Simulation summary

SCAN+rVV10 run on ordered MgS₀.₁₂₅Se₀.₈₇₅ (No. 156), -3% biaxial strain in the (0001) plane finished: computed band gap = 3.26 eV
r2SCAN run on Sr₂CoPO₆ (No. 225) (remark: doubtful: the run may have ended in a false, metastable or unconverged electronic or spin state) finished: computed band gap = 0.00 eV
r2SCAN-L run on FePTe₄ (No. 12) finished: computed band gap = 0.00 eV
QSGW run on HHgOF (No. 31), on the lattice of HCdOF finished: computed band gap = 3.17 eV